AlN$_4$Sc$_2$Y (C2/m), -2% biaxial strain in the (100) plane by PET-OMat-S (machine-learned potential) → cell volume per atom 11.4 Å³ per atom